Simulation summary

Calculations on K2TiTeO6 (P4mm, No. 99) with HSE06 yield a theoretical direct gap Eg^dir of 3.29 eV, a density of 4.79 g/cm^3 and a formation energy with respect to competing phases of 72 meV/atom.
With r2SCAN+rVV10, we obtain for Rb3B2Cl9 (P-1, No. 2) a V/N of 28.3 Å^3/atom.
With r2SCAN, we obtain for Zr3Be5Zn (R32, No. 155) a formation energy from the elements of -0.20 eV/atom.
With r2SCAN, we obtain for ScTaCo4Sn2 (P4/mmm, No. 123) a formation energy from the elements of -0.31 eV/atom.
Calculations on CaOs2Si2 (I4/mmm, No. 139) with r2SCAN yield a net spin moment of 0.00 μB per atom.
Calculations on LiOsWO6 (P321) with r2SCAN yield a formation energy from the elements of -1.84 eV/atom.
With r2SCAN, we obtain for ErMo2Si2C (P4/mmm) a V/N of 15.4 Å^3/atom.
Calculations on CsMn2SnAs3 (Pmm2) with r2SCAN+rVV10 yield a density of 5.20 g/cm^3, a formation energy with respect to competing phases of 109 meV/atom, a cohesive energy of the solid of 3.29 eV/atom and an electronic density of states at the Fermi level N(EF) of 0.18 per eV per atom.
Calculations on LiAsO2 (P21/c) with r2SCAN yield a density of 3.56 g/cm^3, a formation energy with respect to competing phases of 31 meV/atom and a cohesive energy of the solid of 4.24 eV/atom.
With PBE, we obtain for BaAg2Sn2 (I4/mmm) a formation energy from the elements of -0.41 eV/atom.
With PBE, we obtain for Li6TeS2 (Immm) a density of 2.41 g/cm^3 and a cohesive energy of the solid of 3.24 eV/atom.
With PBE, we obtain for NiB (Pnma, No. 62) a bulk elastic modulus of 256 GPa.